Simulation summary

trigonal Al3PBiSb (P3m1, #156) by PET-OMat-S (machine-learned potential) → E_f -0.13 eV per atom